First-principles data

KBa2ScTe4 (Cmmm) was studied in r2SCAN meta-GGA, where its E_f equals -1.73 eV per atom.
RbCaO3(O2)2 (Pm) was studied in r2SCAN meta-GGA, where its E_f equals -0.96 eV per atom.
BaB2Se4 (Cccm, No. 66) was studied in r2SCAN+rVV10, where its E_f equals -0.85 eV per atom.
AcMnGe (I41md, No. 109) was studied in r2SCAN meta-GGA, where its E_f equals -0.60 eV per atom.
Within r2SCAN+rVV10, BiBeCl5 (Pnma) is found to have an E_f of -1.36 eV per atom.
CrO3 (R3, No. 146) was studied in r2SCAN+rVV10, where its E_f equals -1.52 eV per atom. Experimentally, CrO3 (Ama2) has a formation enthalpy of -583.2 kJ/mol.
Within r2SCAN meta-GGA, Ti2Ni3Ga (P-3m1, No. 164) is found to have an E_f of -0.50 eV per atom.
Within r2SCAN+rVV10, SiH3I (P21/c, No. 14) is found to have an E_f of -0.12 eV per atom.
Lu12Co5Pd2 (Imm2) was studied in r2SCAN meta-GGA, where its E_f equals -0.24 eV per atom.
stranskiite (CuZn2(AsO4)2) was studied in DFT (PBE), where its E_f equals -1.20 eV per atom.
GeTa2MoO10 (Cm, No. 8) was studied in r2SCAN meta-GGA, where its E_f equals -2.50 eV per atom.
NaBiO3 (R3c, No. 161) was studied in r2SCAN meta-GGA, where its E_f equals -1.23 eV per atom.
KScGeS4 (P21) was studied in r2SCAN+rVV10, where its E_f equals -1.34 eV per atom.
Mn19O20 (I222, No. 23) was studied in r2SCAN+U, where its E_f equals -1.91 eV per atom.
LiLu2Os3 (P63/mmc, No. 194) (non-spin-polarized) was studied in r2SCAN meta-GGA, where its E_f equals -0.26 eV per atom.
CsCl-type NH4Cl (P-43m, No. 215) was studied in r2SCAN meta-GGA, where its E_f equals -0.66 eV per atom. Experimentally, NH4Cl (solid, Pm-3m) has a formation enthalpy of -314.4 kJ/mol (298 K).
GdReO4I2 (C2221, No. 20) was studied in r2SCAN meta-GGA, where its E_f equals -1.97 eV per atom.
CaCO3 (R32) was studied in HSE06 hybrid DFT, where its E_f equals -2.33 eV per atom. Experimentally, CaCO3 (R-3c) has a formation enthalpy of -1206.9 kJ/mol (298 K).
Within r2SCAN meta-GGA, ordered K0.5Na0.5LiO (P4/nmm, No. 129) is found to have an E_f of -1.57 eV per atom.
Within r2SCAN+rVV10, HgIBr (P21) is found to have an E_f of -0.43 eV per atom.
Within DFT (PBE), ThMoB4 (Cmmm, No. 65) is found to have an E_f of -0.58 eV per atom.
MnPdAu (Cmmm, No. 65) was studied in r2SCAN meta-GGA, where its E_f equals -0.40 eV per atom.
NaAs3O4Cl2 (P1) was studied in r2SCANh, where its E_f equals -1.31 eV per atom.
Within r2SCAN+rVV10, Eu2O2S (P-3m1, No. 164) is found to have an E_f of -2.91 eV per atom.